Simulation summary

amorphous SiO2 surface with 4.1 OH groups per nm², gain peak (mostly the O-H stretch of hydrogen-bonded OH bonded to Si; the lower in wavenumber of 2 such) in the infrared difference spectrum (after less before, reacting groups only, field normal to the surface, 20 cm-1 line width) of the step O-H* + Si(nPr)(OMe)3 → O-Si(nPr)(OMe)2* + MeOH, 1.5 nm² cell | r²SCAN+rVV10 (remark: not checked against measurements; one small patch, and a learned potential made the glass; the product may have lower forms) | IR band strength gained per cell, quoted for a single line with the same peak height 72 km/mol
Si(100)-(2×1):H,OH (one of each per dimer, OH at the same end of every dimer in a row), gain peak (mostly the rock of CH3 bonded to N) in the infrared difference spectrum (after less before, reacting groups only, field normal to the surface, 20 cm-1 line width) of the step O-H* + Hf(NEtMe)4 → O-Hf(NEtMe)3* + HNEtMe, 1.2 nm² cell | r²SCAN+rVV10 (remark: not checked against measurements; this method's intensities are noisy on Si and Ge, and weak ones by twofold or more; the product may have lower forms) | IR band strength gained per cell, quoted for a single line with the same peak height 19 km/mol
bare β-Si3N4(0001), gain peak (mostly the antisymmetric deformation of CH3 bonded to N) in the infrared difference spectrum (after less before, reacting groups only, field normal to the surface, 20 cm-1 line width) of the step Hf(NEtMe)4 → Hf(NEtMe)3* + NEtMe*, 1.5 nm² cell | r²SCAN+rVV10 (remark: not checked against measurements; the product may have lower forms) | IR band strength gained per cell, quoted for a single line with the same peak height 21 km/mol
α-Al2O3(0001) (hydroxylated, bridging OH: 15.3 nm⁻²), gain peak (mostly the O-H stretch of hydrogen-bonded OH bonded to two Al and Hf; the higher in wavenumber of 2 such) in the infrared difference spectrum (after less before, reacting groups only, field normal to the surface, 20 cm-1 line width) of the step O-HfCl3* + H2O → O-HfCl2(OH)* + HCl (earlier: HfCl4 binds at O-H and loses Cl as HCl), 1.4 nm² cell | r²SCAN+rVV10 (remark: not checked against measurements; the product may have lower forms) | IR band strength gained per cell, quoted for a single line with the same peak height 3.7 km/mol
(110)-oriented germanium with hydrogen surface termination outside the reaction site, gain peak (mostly the symmetric Ge-H stretch of GeH3 bonded to Ge) in the infrared difference spectrum (after less before, reacting groups only, field normal to the surface, 20 cm-1 line width) of the step GeH4(g) → GeH3* + H* (at two bonded surface atoms (bare Ge and bare Ge)), 1.4 nm² cell | r²SCAN+rVV10 (remark: not checked against measurements; this method's intensities are noisy on Si and Ge, and weak ones by twofold or more; the product may have lower forms) | IR band strength gained per cell, quoted for a single line with the same peak height 44 km/mol
AlN(10-10) with 1 ML NH2 atop surface Al and 1 ML H atop surface N (one per site), gain peak (mostly the symmetric N-H stretch of weakly hydrogen-bonded NH2 bonded to Al; the higher in wavenumber of 2 such) in the infrared difference spectrum (after less before, reacting groups only, field normal to the surface, 20 cm-1 line width) of the step N-H* + MoO2Cl2 → N-MoO2Cl* + HCl, 0.9 nm² cell | r²SCAN+rVV10 (remark: not checked against measurements; the product may have lower forms) | IR band strength gained per cell, quoted for a single line with the same peak height 7.2 km/mol
hydroxylated m-HfO2(-111) (2.3 terminal OH and 2.3 μ-OH per nm²), gain peak (mostly the rock of CH3 bonded to N) in the infrared difference spectrum (after less before, reacting groups only, field normal to the surface, 20 cm-1 line width) of the step O-H* + SiMe2(NMe2)2 → O-SiMe2(NMe2)* + HNMe2, 1.3 nm² cell | r²SCAN+rVV10 (remark: not checked against measurements; the product may have lower forms) | IR band strength gained per cell, quoted for a single line with the same peak height 1.1 km/mol
H/Si0.5Ge0.5(100)-(2×1) with two H per dimer (one on each atom), gain peak (mostly the antisymmetric deformation of CH3 bonded to N) in the infrared difference spectrum (after less before, reacting groups only, field normal to the surface, 20 cm-1 line width) of the step Si-H* + Hf(NMe2)4 → Si-Hf(NMe2)3* + HNMe2, 1.2 nm² cell | r²SCAN+rVV10 (remark: not checked against measurements; this method's intensities are noisy on Si and Ge, and weak ones by twofold or more; one random arrangement of the alloy; the product may have lower forms) | IR band strength gained per cell, quoted for a single line with the same peak height 13 km/mol
diamond (111) face with all top-layer carbon atoms singly terminated by hydrogen, gain peak (mostly the antisymmetric deformation of CH3 bonded to Si) in the infrared difference spectrum (after less before, reacting groups only, field normal to the surface, 20 cm-1 line width) of the step C-H* + SiMe3(NMe2) → C-SiMe3* + HNMe2, 0.9 nm² cell | r²SCAN+rVV10 (remark: not checked against measurements; the product may have lower forms) | IR band strength gained per cell, quoted for a single line with the same peak height 4.9 km/mol
hydroxylated MgO(111), with 13.1 bridging OH per nm², gain peak (mostly the umbrella of CH3 bonded to Si) in the infrared difference spectrum (after less before, reacting groups only, field normal to the surface, 20 cm-1 line width) of the step O-H* + SiMe3(NMe2) → O-SiMe3* + HNMe2, 0.9 nm² cell | r²SCAN+rVV10 (remark: not checked against measurements; the product may have lower forms) | IR band strength gained per cell, quoted for a single line with the same peak height 29 km/mol